Simulation summary

[r2SCAN meta-GGA] Mo₂Nb₂O₁₁ (P1̄, No. 2): volume per atom = 14 Å³/atom
[r2SCAN meta-GGA] HfLiRbS₃ (Cmcm, No. 63): bulk modulus B_0 = 39 GPa